Ru(0001) with adsorbed Zn(C2H5)
functional: rev-vdW-DF2
shortest adsorbate-to-substrate Zn–Ru bond distance: 2.67 Å
intra-adsorbate Zn–C bond length: 1.98 Å
intra-adsorbate C–H bond length: 1.10 Å
d(C–C) in the adsorbate: 1.53 Å